Relaxed structures from a DFT study of interstitial O near the interface of Al2O3 on GaN(0001)

They can include metastable forms and reference structures, such as a clean host or a free molecule. Learned potentials proposed many of the starting structures, and made any amorphous part.

A periodic cell (Al52Ga75H4N75O80, charge +1, net moment 1 μB), relaxed in r2SCAN:
286
Lattice="11.4785 0 0 -0.4415 11.47 0 -0.3313 -0.3754 23.6772" pbc="T T T"
N 7.855 5.503 0.046
N 0.791 10.092 0.041
N 8.734 2.463 0.117
N 2.526 4.016 0.088
N 10.947 4.794 0.125
N 6.532 0.18 0.234
N 0.33 1.696 0.193
N 4.743 6.269 0.164
N 6.957 8.559 0.16
N 3.895 9.369 0.18
N 1.678 7.069 0.258
N 10.036 7.838 0.312
N 9.148 10.894 0.301
Ga 5.149 1.491 0.665
Ga 2.152 2.204 0.697
Ga 7.348 3.744 0.669
Ga 2.539 10.632 0.736
Ga 10.469 3.019 0.765
Ga 4.308 4.479 0.752
Ga 1.216 5.251 0.798
Ga 9.57 6.009 0.804
Ga 6.547 6.756 0.769
Ga 3.477 7.58 0.811
Ga 0.336 8.366 0.835
Ga 5.657 9.834 0.817
Ga 10.963 11.343 0.794
Ga 8.292 0.74 0.851
Ga 8.675 9.09 0.892
N 5.178 1.454 2.664
N 2.106 2.215 2.674
N 10.498 2.985 2.723
N 7.389 3.74 2.677
N 4.302 4.502 2.718
N 1.222 5.275 2.747
N 6.523 6.796 2.735
N 2.535 10.632 2.709
N 10.951 11.386 2.742
N 8.281 0.704 2.783
N 9.607 6.024 2.76
N 3.432 7.572 2.755
N 0.35 8.341 2.775
N 8.717 9.1 2.818
N 5.641 9.865 2.761
Ga 3.426 0.946 3.338
Ga 5.635 3.226 3.332
Ga 6.501 0.195 3.364
Ga 0.349 1.709 3.357
Ga 8.723 2.498 3.367
Ga 2.544 3.987 3.361
Ga 10.938 4.76 3.389
Ga 7.835 5.508 3.362
Ga 4.758 6.283 3.361
Ga 1.67 7.054 3.395
Ga 10.055 7.811 3.392
Ga 6.95 8.577 3.405
Ga 3.863 9.366 3.369
Ga 0.792 10.122 3.402
Ga 9.177 10.894 3.395
N 6.51 0.195 5.316
N 3.413 0.951 5.301
N 0.341 1.709 5.317
N 8.734 2.489 5.324
N 5.635 3.241 5.296
N 2.533 4 5.323
N 10.937 4.765 5.346
N 7.84 5.531 5.316
N 4.752 6.304 5.318
N 1.659 7.057 5.346
N 10.056 7.82 5.345
N 6.959 8.598 5.349
N 3.858 9.37 5.324
N 0.777 10.119 5.349
N 9.181 10.894 5.344
Ga 5.174 1.465 5.943
Ga 4.305 4.516 5.938
Ga 11.384 -0.066 5.994
Ga 8.284 0.7 5.951
Ga 2.094 2.22 5.977
Ga 10.502 2.98 5.982
Ga 7.397 3.754 5.957
Ga 1.218 5.278 5.997
Ga 9.601 6.039 5.973
Ga 6.521 6.809 5.96
Ga 3.424 7.582 5.959
Ga 0.336 8.336 5.994
Ga 8.737 9.106 5.976
Ga 5.625 9.882 5.958
Ga 2.536 10.646 5.977
N -0.078 -0.074 7.948
N 8.297 0.69 7.896
N 5.165 1.469 7.886
N 2.089 2.225 7.936
N 10.515 2.97 7.939
N 7.405 3.756 7.905
N 4.305 4.53 7.885
N 9.595 6.037 7.921
N 6.532 6.826 7.905
N 3.423 7.59 7.909
N 0.34 8.328 7.946
N 8.756 9.104 7.926
N 5.626 9.892 7.904
N 2.526 10.648 7.925
N 1.212 5.284 7.966
Ga 6.517 0.222 8.521
Ga 8.734 2.469 8.543
Ga 5.629 3.246 8.511
Ga 4.763 6.317 8.512
Ga 6.973 8.625 8.526
Ga 3.857 9.38 8.544
Ga 3.413 0.954 8.585
Ga 0.347 1.69 8.637
Ga 2.561 3.999 8.563
Ga 10.899 4.767 8.585
Ga 7.835 5.541 8.577
Ga 1.675 7.078 8.594
Ga 10.059 7.801 8.598
Ga 0.782 10.099 8.618
Ga 9.189 10.895 8.574
N 6.507 0.277 10.447
N 5.622 3.261 10.44
N 4.775 6.341 10.441
N 3.388 0.964 10.536
N 8.734 2.474 10.474
N 2.587 4.009 10.525
N 10.868 4.769 10.543
N 7.798 5.55 10.538
N 10.058 7.771 10.546
N 6.975 8.68 10.461
N 3.847 9.406 10.485
N 9.209 10.904 10.513
N 0.346 1.668 10.631
N 1.706 7.073 10.574
N 0.787 10.045 10.573
Ga 1.21 5.266 11.034
Ga 5.63 9.976 11.02
Ga 5.162 1.509 11.134
Ga 10.465 2.959 11.143
Ga 7.383 3.732 11.073
Ga 4.372 4.567 11.073
Ga 6.506 6.892 11.112
Ga 3.494 7.625 11.12
Ga 8.763 9.132 11.101
Ga 8.279 0.693 11.172
Ga 2.111 2.252 11.24
Ga 2.518 10.647 11.202
Ga -0.084 -0.162 11.287
Ga 9.531 6.034 11.293
Ga 0.326 8.265 11.274
H 8.308 0.617 12.703
O 0.999 5.155 12.833
O 5.349 10.193 12.831
O 7.3 3.326 12.882
O 4.816 4.721 12.92
O 6.556 7.426 12.892
O 4.008 7.578 12.922
O 9.03 8.993 12.929
O 4.913 1.714 12.963
O 1.832 2.562 13.087
O 10.37 3.025 13.065
O 8.996 6.12 13.129
O -0.292 10.791 13.079
O 2.526 10.909 13.061
O 0.191 7.932 13.16
Al 8.147 7.676 13.705
Al 5.324 8.64 13.73
Al 5.598 3.203 13.767
Al 0.454 3.704 13.775
Al 8.721 2.899 13.892
Al 4.128 6.074 13.867
Al 4.152 11.178 13.874
Al 10.56 9.279 14.036
Al 0.833 6.5 14.067
Al 1.123 11.203 14.288
Al 2.727 2.467 14.639
O 2.515 6.112 14.602
O 8.653 1.334 14.765
O -0.325 5.177 14.778
Al 9.342 5.727 14.917
O 6.855 8.612 14.909
O 4.263 9.536 14.92
O 4.131 3.506 15.002
O 5.561 0.505 15.103
O 9.513 7.618 15.071
O 0.4 0.847 15.163
O 3.049 0.784 15.183
O 8.96 4.015 15.193
O 0.681 9.726 15.19
O 9.407 10.244 15.219
O 6.652 2.979 15.257
Al 10.133 0.499 15.382
O 1.256 3.235 15.429
O 4.837 6.605 15.42
Al 7.054 1.191 15.659
O 7.513 5.942 15.701
O 0.559 7.266 15.85
Al 7.929 9.63 15.977
Al 6.45 7.292 16.191
Al 7.472 4.217 16.32
Al 2.979 6.503 16.278
Al 4.525 0.869 16.546
Al -0.067 4.891 16.524
Al 4.096 9.248 16.621
O 7.267 11.103 16.61
Al 0.583 1.939 16.678
Al 4.421 3.925 16.728
O 1.127 6.223 16.743
Al 0.982 8.952 16.745
O 2.695 8.193 16.79
O 10.302 1.402 16.882
O 9.908 5.822 16.938
Al 9.616 7.591 16.986
O 7.964 8.254 17.102
O 6.179 1.478 17.273
O 3.818 2.364 17.301
O 5.968 4.495 17.412
O 3.308 5.165 17.415
O 5.341 8.148 17.377
O 10.765 8.866 17.422
O 3.985 10.792 17.489
O -0.049 3.504 17.578
O 8.556 3.844 17.779
Al 7.163 0.387 18.135
O 1.527 1.359 18.092
Al 9.588 2.467 18.073
O 1.54 9.791 18.405
Al 9.098 5.363 18.708
O 8.504 1.212 18.817
Al 3.299 2.323 18.989
O 9.688 7.173 19
Al 5.059 7.711 19.078
Al 10.289 9.323 19.074
Al 1.549 -0.072 19.152
Al 5.895 4.651 19.23
O 2.125 3.676 19.347
Al 2.919 5.328 19.325
O 5.916 10.797 19.285
O -0.62 11.023 19.285
Al 0.311 3.462 19.446
O 4.643 6.036 19.421
O 1.63 6.638 19.404
O 8.694 10.119 19.368
Al 4.103 10.661 19.387
O 10.705 4.938 19.531
O 3.734 8.83 19.467
O 3.389 0.598 19.61
O 10.587 2.177 19.554
Al 1.92 8.444 19.62
Al 9.879 0.494 19.705
O 4.803 3.276 19.685
O 7.551 5.203 19.717
Al -0.216 6.669 19.851
Al 7.126 9.678 19.875
O 6.497 8.092 19.951
O 0.085 8.506 20.083
O 1.58 -0.308 21.121
O 0.542 3.616 21.347
O 3.031 5.151 21.288
O 3.974 10.631 21.346
O 9.328 0.624 21.437
O 6.723 2.078 21.36
Al 5.233 2.939 21.549
O 5.802 4.777 21.524
O 2.02 8.623 21.462
O 3.395 2.289 21.554
O 8.956 3.853 21.597
Al 7.604 5.134 21.641
O 10.787 6.335 21.593
O 7.243 9.755 21.648
Al 3.147 0.456 21.665
O 8.018 6.923 21.742
O 4.827 7.646 21.754
O 10.024 9.265 21.775
Al 0.465 9.579 21.756
Al 8.344 2.129 21.898
Al 2.241 3.656 21.872
Al 10.602 4.526 21.905
Al 6.625 8.07 21.893
Al 4.468 5.902 21.967
Al 3.646 8.999 21.989
Al 9.62 7.535 22.161
Al 8.761 10.475 22.158
H -0.024 1.301 22.849
H 6.235 -0.223 22.89
H 1.34 6.724 22.914
N 3.081 0.519 23.653
N 5.253 2.873 23.654

A periodic cell (Al52Ga75H4N75O80, charge -2), relaxed in r2SCAN:
286
Lattice="11.4785 0 0 -0.4415 11.47 0 -0.3313 -0.3754 23.6772" pbc="T T T"
N 7.863 5.503 0.033
N 0.791 10.1 0.025
N 8.741 2.462 0.102
N 2.527 4.009 0.088
N 10.955 4.796 0.088
N 4.755 6.27 0.145
N 6.966 8.561 0.142
N 6.542 0.181 0.224
N 0.339 1.694 0.176
N 1.689 7.071 0.234
N 3.91 9.377 0.176
N 10.047 7.841 0.28
N 9.15 10.893 0.276
Ga 5.161 1.489 0.672
Ga 2.16 2.197 0.699
Ga 10.479 3.022 0.745
Ga 7.359 3.743 0.669
Ga 4.318 4.478 0.741
Ga 2.545 10.632 0.733
Ga 8.303 0.74 0.846
Ga 1.219 5.251 0.783
Ga 9.584 6.009 0.784
Ga 6.558 6.756 0.76
Ga 3.49 7.579 0.796
Ga 0.345 8.365 0.816
Ga 5.673 9.835 0.816
Ga 10.963 11.345 0.785
Ga 8.687 9.087 0.878
N 5.194 1.446 2.658
N 2.12 2.202 2.663
N 10.511 2.976 2.699
N 7.405 3.733 2.667
N 4.319 4.493 2.699
N 1.234 5.266 2.724
N 9.62 6.019 2.732
N 6.54 6.791 2.717
N 3.448 7.566 2.732
N 0.362 8.337 2.749
N 5.659 9.86 2.75
N 2.548 10.628 2.694
N 10.959 11.381 2.726
N 8.295 0.696 2.771
N 8.73 9.095 2.796
Ga 3.441 0.939 3.342
Ga 5.65 3.218 3.333
Ga 2.559 3.978 3.346
Ga 4.773 6.275 3.346
Ga 6.515 0.188 3.368
Ga 0.362 1.704 3.352
Ga 8.739 2.489 3.365
Ga 10.947 4.753 3.372
Ga 7.851 5.504 3.355
Ga 1.682 7.048 3.377
Ga 10.067 7.805 3.377
Ga 6.965 8.57 3.401
Ga 3.878 9.361 3.358
Ga 0.805 10.119 3.392
Ga 9.188 10.886 3.394
N 6.53 0.178 5.311
N 3.44 0.935 5.294
N 0.364 1.697 5.304
N 8.758 2.468 5.316
N 5.659 3.221 5.29
N 2.56 3.975 5.294
N 10.948 4.746 5.315
N 7.865 5.516 5.302
N 4.776 6.284 5.288
N 1.676 7.04 5.315
N 10.073 7.805 5.317
N 6.98 8.583 5.337
N 3.881 9.358 5.299
N 0.8 10.113 5.327
N 9.2 10.878 5.334
Ga 4.328 4.5 5.928
Ga 3.451 7.566 5.932
Ga -0.072 -0.079 5.989
Ga 8.303 0.677 5.958
Ga 5.198 1.443 5.959
Ga 2.123 2.199 5.98
Ga 10.527 2.964 5.98
Ga 7.425 3.738 5.952
Ga 1.238 5.246 5.959
Ga 9.629 6.026 5.97
Ga 6.541 6.789 5.953
Ga 0.354 8.325 5.969
Ga 8.761 9.085 5.977
Ga 5.645 9.861 5.962
Ga 2.564 10.627 5.977
N -0.058 -0.083 7.933
N 8.311 0.661 7.9
N 5.192 1.439 7.901
N 2.123 2.193 7.934
N 10.545 2.95 7.932
N 7.443 3.737 7.893
N 4.332 4.508 7.863
N 1.231 5.224 7.896
N 9.635 6.026 7.913
N 6.555 6.801 7.885
N 3.452 7.57 7.854
N 0.36 8.324 7.898
N 8.786 9.081 7.917
N 5.647 9.863 7.896
N 2.561 10.626 7.913
Ga 8.767 2.442 8.531
Ga 5.657 3.232 8.501
Ga 4.772 6.307 8.517
Ga 1.691 7.033 8.5
Ga 6.997 8.599 8.52
Ga 6.532 0.178 8.552
Ga 3.434 0.921 8.621
Ga 0.38 1.674 8.643
Ga 2.589 3.979 8.555
Ga 10.934 4.752 8.586
Ga 7.869 5.535 8.566
Ga 10.106 7.792 8.617
Ga 3.872 9.339 8.564
Ga 0.813 10.088 8.602
Ga 9.216 10.871 8.571
N 5.677 3.241 10.417
N 4.776 6.334 10.42
N 1.679 6.971 10.373
N 7.014 8.636 10.44
N 6.526 0.205 10.491
N 8.786 2.434 10.459
N 2.629 3.977 10.513
N 7.855 5.539 10.517
N 3.873 9.357 10.484
N 0.814 10.078 10.531
N 9.239 10.88 10.507
N 3.411 0.921 10.576
N 0.387 1.659 10.644
N 10.899 4.744 10.556
N 10.122 7.779 10.563
Ga 7.452 3.72 11.004
Ga 1.25 5.247 10.998
Ga 5.189 1.484 11.129
Ga 10.514 2.945 11.147
Ga 4.42 4.569 11.069
Ga 6.506 6.847 11.097
Ga 8.792 9.097 11.093
Ga 5.648 9.87 11.053
Ga 8.31 0.654 11.162
Ga 3.38 7.599 11.245
Ga 2.159 2.247 11.275
Ga 9.582 6.051 11.312
Ga 0.477 8.287 11.298
Ga 2.543 10.555 11.277
Ga -0.487 11.29 11.267
O 2.051 8.329 12.467
H 8.375 0.606 12.695
O 7.473 3.333 12.833
O 5.037 1.806 12.923
O 4.914 4.613 12.897
O 1.174 5.367 12.85
O 4.12 7.117 12.923
O 6.659 7.339 12.855
O 8.956 9.059 12.94
O 5.337 9.838 12.87
O 1.872 2.731 13.099
O 10.468 3.108 13.069
O 9.015 6.108 13.139
O -0.246 10.791 13.091
O 2.601 11.006 13.146
O -0.156 7.884 13.277
Al 1.392 7.064 13.546
Al 5.818 3.22 13.574
Al 8.176 7.668 13.7
Al 0.488 3.961 13.838
Al 5.295 8.18 13.826
Al 8.855 2.902 13.861
Al 4.225 10.764 13.902
Al 10.49 9.299 13.979
Al 4.095 5.758 14.095
Al 1.591 -0.211 14.316
O 8.632 1.348 14.748
Al 2.719 2.637 14.665
O 2.448 6.365 14.824
O -0.403 5.153 14.878
Al 9.34 5.707 14.91
O 6.924 8.582 14.904
O 4.196 9.292 14.944
O 5.483 0.364 15.034
O 3.895 3.993 15.039
O 0.368 0.877 15.146
O 6.492 2.969 15.226
O 8.877 3.979 15.198
O 5.128 6.721 15.162
O 9.478 7.599 15.154
O 9.44 10.246 15.229
O 2.963 0.982 15.297
O 0.811 9.787 15.287
Al 10.114 0.507 15.38
O 1.245 3.295 15.471
Al 6.969 1.154 15.556
O 7.53 5.911 15.751
Al 7.947 9.608 15.947
Al 6.501 7.288 16.181
Al 7.414 4.197 16.302
Al 4.443 0.873 16.467
O 7.256 11.095 16.535
Al 0.568 1.987 16.639
Al -0.181 4.984 16.607
Al 2.323 6.498 16.56
Al 4.017 9.129 16.645
Al 4.328 4.089 16.756
O 10.298 1.362 16.896
O 2.503 8.226 16.935
Al 0.977 9.232 16.919
O 9.722 5.802 17.032
Al 9.59 7.585 17.016
O 0.73 6.32 17.136
O 6.113 1.422 17.186
O 7.952 8.302 17.164
O 3.827 2.463 17.255
O 5.912 4.542 17.424
O 5.289 8.065 17.373
O 10.782 8.874 17.425
O 3.915 10.754 17.422
O 3.241 5.306 17.505
O -0.166 3.497 17.577
O 8.459 3.787 17.802
Al 7.137 0.369 18.05
Al 9.57 2.463 18.043
O 1.494 1.43 18.122
O 1.559 9.921 18.521
Al 9.047 5.335 18.7
O 8.464 1.187 18.772
Al 3.279 2.355 18.931
O 9.7 7.249 19.046
Al 5.047 7.687 19.079
Al 10.247 9.276 19.106
Al 1.499 0.025 19.231
Al 5.883 4.647 19.238
O 5.879 10.79 19.215
O 2.104 3.696 19.342
Al 4.056 10.674 19.317
O -0.651 11.012 19.304
Al 0.28 3.448 19.414
Al 2.906 5.344 19.391
O 8.667 10.122 19.367
O 4.645 6.028 19.509
O 3.734 8.832 19.451
O 3.387 0.646 19.588
O 10.538 2.169 19.559
O 10.662 4.935 19.559
O 1.682 6.668 19.556
Al 9.831 0.482 19.675
O 4.787 3.28 19.689
O 7.531 5.218 19.727
Al 1.931 8.472 19.657
Al -0.187 6.671 19.802
Al 7.088 9.69 19.844
O 6.485 8.094 19.942
O 0.113 8.53 20.082
O 1.559 -0.233 21.146
O 6.718 2.078 21.348
O 0.538 3.595 21.331
O 3.034 5.125 21.322
O 3.97 10.654 21.314
O 9.299 0.623 21.416
O 5.808 4.765 21.537
O 2.031 8.7 21.479
O 3.401 2.293 21.577
Al 5.228 2.937 21.555
O 8.947 3.856 21.587
O 10.809 6.349 21.571
O 7.215 9.771 21.623
Al 3.161 0.477 21.673
Al 7.602 5.137 21.653
O 8.02 6.929 21.73
O 10.012 9.275 21.74
Al 0.46 9.616 21.75
O 4.823 7.662 21.752
Al 8.339 2.133 21.887
Al 2.23 3.639 21.882
Al 10.603 4.538 21.856
Al 4.477 5.906 21.947
Al 6.626 8.077 21.88
Al 3.664 9.032 21.994
Al 9.632 7.536 22.129
Al 8.742 10.477 22.135
H -0.006 1.299 22.832
H 6.246 -0.219 22.879
H 1.346 6.72 22.891
N 3.094 0.516 23.65
N 5.263 2.869 23.649

A periodic cell (Al52Ga75H4N75O80, charge -2), relaxed in r2SCAN:
286
Lattice="11.4785 0 0 -0.4415 11.47 0 -0.3313 -0.3754 23.6772" pbc="T T T"
N 3.479 0.907 0.019
N 5.648 3.245 0.023
N 10.999 4.796 0.025
N 7.915 5.498 0.049
N 8.79 2.445 0.105
N 2.559 4.008 0.109
N 7.018 8.539 0.134
N 3.937 9.362 0.138
N 0.833 10.143 0.125
N 6.58 0.167 0.216
N 0.378 1.7 0.197
N 4.789 6.258 0.186
N 1.722 7.077 0.23
N 10.118 7.84 0.215
N 9.209 10.869 0.251
Ga 5.213 1.489 0.687
Ga 2.197 2.2 0.716
Ga 10.522 3.041 0.717
Ga 7.414 3.737 0.67
Ga 9.646 6.01 0.736
Ga 8.348 0.716 0.816
Ga 4.348 4.469 0.758
Ga 1.24 5.256 0.756
Ga 6.598 6.742 0.759
Ga 3.521 7.58 0.787
Ga 0.387 8.371 0.813
Ga 8.743 9.06 0.839
Ga 5.704 9.811 0.772
Ga 2.617 10.639 0.752
Ga 10.987 11.372 0.822
N 5.221 1.446 2.678
N 2.141 2.208 2.688
N 10.535 2.987 2.693
N 7.433 3.732 2.676
N 4.336 4.493 2.725
N 1.252 5.275 2.718
N 9.651 6.026 2.712
N 6.561 6.789 2.725
N 3.466 7.57 2.738
N 5.679 9.855 2.729
N 2.582 10.629 2.719
N 8.321 0.689 2.755
N 0.385 8.341 2.755
N 8.76 9.089 2.776
N 10.976 11.391 2.757
Ga 6.54 0.181 3.346
Ga 3.464 0.945 3.344
Ga 8.764 2.486 3.343
Ga 5.674 3.223 3.328
Ga 2.57 3.99 3.346
Ga 7.882 5.506 3.332
Ga 4.79 6.28 3.342
Ga 0.377 1.718 3.353
Ga 10.97 4.761 3.36
Ga 1.701 7.05 3.37
Ga 10.091 7.805 3.365
Ga 6.988 8.572 3.373
Ga 3.905 9.358 3.358
Ga 0.828 10.122 3.386
Ga 9.203 10.881 3.383
N 6.534 0.182 5.302
N 3.44 0.945 5.304
N 0.363 1.705 5.313
N 8.759 2.472 5.307
N 5.659 3.23 5.293
N 2.553 3.994 5.309
N 10.96 4.756 5.32
N 7.87 5.522 5.292
N 4.774 6.296 5.301
N 1.681 7.047 5.324
N 10.08 7.811 5.319
N 6.982 8.592 5.323
N 3.885 9.36 5.312
N 0.803 10.113 5.335
N 9.199 10.883 5.333
Ga 8.301 0.687 5.943
Ga 5.204 1.451 5.942
Ga 7.425 3.743 5.933
Ga 4.326 4.506 5.92
Ga 9.628 6.027 5.949
Ga 6.547 6.798 5.931
Ga 3.447 7.571 5.942
Ga 5.65 9.871 5.947
Ga -0.072 -0.075 5.974
Ga 2.12 2.214 5.968
Ga 10.522 2.974 5.967
Ga 1.238 5.267 5.978
Ga 0.361 8.325 5.968
Ga 8.758 9.091 5.952
Ga 2.564 10.634 5.965
N -0.071 -0.081 7.93
N 8.288 0.677 7.894
N 5.178 1.453 7.889
N 2.102 2.218 7.928
N 10.519 2.964 7.926
N 7.417 3.745 7.882
N 4.308 4.518 7.865
N 1.218 5.267 7.946
N 9.611 6.022 7.896
N 6.543 6.815 7.876
N 3.428 7.579 7.89
N 0.349 8.317 7.918
N 8.762 9.091 7.899
N 5.63 9.883 7.894
N 2.541 10.638 7.914
Ga 8.738 2.459 8.528
Ga 5.635 3.243 8.491
Ga 7.846 5.532 8.546
Ga 4.769 6.306 8.486
Ga 6.975 8.617 8.502
Ga 3.861 9.364 8.543
Ga 9.19 10.884 8.541
Ga 6.51 0.2 8.551
Ga 3.419 0.946 8.582
Ga 0.354 1.69 8.615
Ga 2.566 3.995 8.562
Ga 10.91 4.758 8.582
Ga 1.677 7.06 8.571
Ga 10.065 7.789 8.565
Ga 0.793 10.088 8.589
N 5.621 3.262 10.409
N 4.772 6.328 10.405
N 6.97 8.666 10.43
N 6.474 0.237 10.499
N 3.378 0.949 10.534
N 8.729 2.457 10.461
N 2.579 4.004 10.529
N 10.871 4.755 10.547
N 7.808 5.533 10.5
N 1.684 7.043 10.538
N 10.052 7.753 10.505
N 3.833 9.374 10.486
N 0.788 10.035 10.541
N 9.196 10.89 10.475
N 0.344 1.672 10.602
Ga 7.378 3.724 11.043
Ga 10.46 2.946 11.144
Ga 4.371 4.565 11.078
Ga 1.203 5.253 11.07
Ga 6.506 6.865 11.068
Ga 3.468 7.577 11.108
Ga 8.757 9.108 11.054
Ga 5.615 9.91 11.076
Ga -0.09 -0.159 11.208
Ga 8.272 0.671 11.152
Ga 5.141 1.526 11.157
Ga 2.112 2.246 11.245
Ga 0.321 8.247 11.231
Ga 2.516 10.632 11.195
Ga 9.527 6.022 11.284
H 8.329 0.607 12.684
O 6.577 7.376 12.822
O 4.804 1.931 12.909
O 7.284 3.355 12.856
O 4.755 4.762 12.909
O 1.008 5.155 12.888
O 3.813 7.43 12.909
O 9.036 8.969 12.876
O 5.275 9.928 12.89
O -0.313 10.846 12.995
O 1.785 2.537 13.087
O 10.345 3.015 13.059
O 9.007 6.094 13.111
O 0.166 7.934 13.097
O 2.517 10.899 13.076
Al 5.565 3.293 13.736
Al 8.136 7.666 13.679
Al 0.418 3.693 13.844
Al 5.245 8.299 13.824
Al 8.682 2.867 13.859
Al 10.557 9.329 13.919
Al 4.106 10.799 13.944
Al 3.958 5.985 13.983
Al 0.779 6.501 14.112
Al 1.502 -0.151 14.236
Al 2.728 2.499 14.622
O 8.562 1.303 14.732
O -0.366 5.098 14.857
Al 9.264 5.683 14.935
O 2.433 6.016 14.869
O 6.881 8.612 14.851
O 5.415 0.418 15.011
O 4.069 3.632 14.993
O 5.076 6.824 15.024
O 4.102 9.33 14.977
O 0.261 0.898 15.08
O 9.409 7.558 15.085
O 0.609 9.822 15.067
O 9.366 10.218 15.132
O 2.896 0.83 15.248
O 6.564 2.923 15.22
O 8.879 3.959 15.171
Al 10.03 0.467 15.359
O 1.267 3.189 15.45
Al 6.926 1.124 15.586
O 7.436 5.877 15.695
O 0.544 7.241 15.693
Al 7.908 9.601 15.927
Al 6.434 7.292 16.134
Al 7.394 4.159 16.296
Al 0.72 8.782 16.422
Al 4.398 0.831 16.508
O 7.198 11.066 16.539
Al 0.505 1.888 16.644
Al 2.066 6.447 16.616
Al 4.272 4.027 16.724
Al -0.247 4.905 16.655
Al 3.902 9.091 16.684
O 10.226 1.217 16.918
O 9.681 5.739 16.887
Al 9.508 7.531 17.017
O 2.367 8.233 17.054
O 7.869 8.251 17.097
O 6.062 1.385 17.202
O 3.771 2.405 17.288
O 5.206 8.012 17.348
O 10.663 8.905 17.321
O 5.882 4.474 17.371
O 3.238 5.296 17.436
O 3.867 10.722 17.42
O -0.265 3.367 17.508
O 0.728 5.872 17.717
O 8.44 3.739 17.777
Al 9.527 2.383 18.042
Al 7.053 0.311 18.088
O 1.373 1.396 18.146
Al 9.052 5.271 18.705
O 8.413 1.117 18.794
O 9.655 7.048 18.89
Al 3.441 2.403 19.022
Al 10.323 9.29 19.036
O 1.957 10.078 19.039
Al 5.09 7.623 19.082
Al 5.934 4.605 19.178
O 5.807 10.697 19.216
Al 1.531 0.088 19.349
O 2.175 3.656 19.332
O 8.697 10.059 19.333
Al 3.791 10.57 19.327
Al 0.339 3.3 19.35
Al 2.971 5.314 19.369
O -0.589 10.96 19.358
O 10.514 2.093 19.541
O 4.723 5.947 19.464
Al -0.036 6.507 19.48
Al 9.835 0.412 19.649
O 10.646 4.763 19.568
O 3.807 8.681 19.631
O 3.4 0.768 19.681
O 4.906 3.249 19.713
O 7.547 5.149 19.726
O 1.869 6.632 19.701
O 0.144 8.322 19.708
Al 1.942 8.425 19.715
Al 7.086 9.661 19.823
O 6.544 8.035 19.926
O 1.52 -0.058 21.307
O 0.599 3.497 21.3
O 3.127 5.061 21.343
O 3.903 10.635 21.326
O 9.336 0.573 21.405
O 6.749 2.025 21.407
O 10.901 6.301 21.437
O 1.923 8.725 21.541
Al 5.296 2.941 21.609
O 8.974 3.816 21.586
O 5.868 4.745 21.609
O 7.307 9.709 21.604
Al 3.207 0.525 21.706
O 3.5 2.327 21.655
Al 10.659 4.512 21.708
Al 7.654 5.11 21.652
O 8.114 6.898 21.71
O 10.188 9.267 21.679
O 4.881 7.612 21.79
Al 8.388 2.094 21.881
Al 2.273 3.623 21.895
Al 6.693 8.025 21.857
Al 3.651 8.974 21.908
Al 0.529 9.786 21.909
Al 4.53 5.868 21.988
Al 9.773 7.487 22.031
Al 8.833 10.423 22.102
H 6.269 -0.208 22.87
H 0.06 1.289 22.852
H 1.362 6.737 22.885
